Calculations on MgTi2Rh4Pd5 [P4/mmm] with r2SCAN meta-GGA yield a ΔHf of -0.60 eV per atom.
With r2SCAN meta-GGA, we obtain for Zr2ReRu5B [I4mm] a ΔHf of -0.32 eV per atom.
Calculations on HfNi₃H₄ [Pmn2₁] with r2SCAN meta-GGA yield a ΔHf of -0.25 eV per atom.
With r2SCAN meta-GGA, we obtain for CuFeSeS [I-4m2] a ΔHf of -0.45 eV per atom.
Calculations on LiSc₂CoSi₂ [P6̄2m] (no spin) with r2SCAN meta-GGA yield a ΔHf of -0.65 eV per atom.
With r2SCAN meta-GGA, we obtain for Rb2ZnS2 [Ibam] a ΔHf of -1.25 eV per atom.
Calculations on Ca₃CdS₄ [Pm3̄m] with r²SCAN+rVV10 yield a ΔHf of -2.03 eV per atom.
With DFT (PBE), we obtain for Pb₂SbF₇ [Cmcm] a ΔHf of -2.33 eV per atom.
With r²SCANh, we obtain for Ra₂BaWO₆ [Fm3̄m] a ΔHf of -2.81 eV per atom.
With r2SCAN meta-GGA, we obtain for ZnMnCr₄S₈ [F4̄3m] a ΔHf of -1.09 eV per atom.
With HSEsol, we obtain for SrCuScSe₃ [P2₁/m] a ΔHf of -1.71 eV per atom.
With r2SCAN meta-GGA, we obtain for EuZnAlO₄ [R3m] a ΔHf of -2.68 eV per atom.
Calculations on HgAuSBr [P2₁/m] with r2SCAN meta-GGA yield a ΔHf of -0.28 eV per atom.
With r2SCAN meta-GGA, we obtain for NiMn(CN)₂ [R3̄m] a ΔHf of 0.15 eV per atom.
With r2SCAN meta-GGA, we obtain for Ba₃GaSiH₅ [R3m] a ΔHf of -0.56 eV per atom.
Calculations on ScRh₂Al₃ [P4/mmm] with r2SCAN meta-GGA yield a ΔHf of -0.90 eV per atom.